Computed values

Task: estimate the ωB97M-V//ωB97X-D3(BJ) result for gaseous MgCp(NEt2) (name: (cyclopentadienyl)(diethylamido)magnesium).
Answer: N 2p character of the vertically ionized orbital 76 %, H 1s character of the vertically ionized orbital 18 % and r_rms (ionized orbital, vertical ionization) 1.6 Å